Computed values

According to DFT-r2SCAN, intermetallic Hf2PdAg3 (P4mm, no. 99) has an electronic DOS in a window of about ±0.4 eV centered on the Fermi energy of 0.387 states/eV per atom.

At the PET-OMat-S (machine-learned potential) level, SnPt2S6 (C2/m) (remark: doubtful: it includes the strain energy of another functional's geometry) shows a formation energy from the elements of -0.38 eV atom⁻¹.

At the optB86b-vdW level, Ga substituting for Pt in Bi2Pt2O7 (Fd-3m) (1 in 8) (remark: doubtful: it includes the strain energy of another functional's geometry) shows an energy of substitution of -3.14 eV.

At the DFT-HSE06 level, the (10-10) surface of hafnium titanium germanide HfTiGe (P-62m, no. 189) (6.1 Å thick layer) (remark: doubtful: it includes the strain energy of another functional's geometry) shows a surface energy σ of 2.48 J/m2.

According to DFT-HSE06, the (11-20) surface of LiCrSe2 (R-3m) (3.7 Å film) has a magnetization M of 0.75 μB/atom.

According to DFT-HSE06, a neutral Rh vacancy in CaRhCu4 (F-43m) (24-atom cell, from the pure elements) (remark: doubtful: it includes the strain energy of another functional's geometry) has an energy of formation of 1.01 eV.

At the DFT-PBEsol level, the (110) surface of intermetallic NbAu (P4/mmm, no. 123) (8.0 Å thick layer) shows a surface energy σ of 2.06 J/m2.

According to DFT-HSE06, the (0001) surface of lanthanum palladium phosphide La2Pd6P (R-3m, no. 166) (17.0 Å thick layer) has a calculated bandgap of 0.00 eV.

At the PET-OMAD-S (machine-learned potential) level, BaY3Ru (P63/mmc) shows a softest optical mode frequency at q = 0 (negative if unstable) of 45.52 cm⁻¹.

At the MACE-MPA-0+D3(BJ) (machine-learned potential) level, the (111) surface of rubidium rhenium chloride Rb2ReCl6 (Fm-3m, no. 225) (17.2 Å thick layer) (remark: not the ground state) shows a surface energy σ of 0.19 J/m2.

According to DFT-r2SCAN, B1 AlN has a conduction-band effective mass of 0.40 m_e.

According to DFT (LDA), substitutional Zn on the Al site in B2 NiAl (Pm-3m, no. 221) (doped with 25% zinc) has an electronic DOS in a window of about ±0.4 eV centered on the Fermi energy of 0.470 states/eV per atom.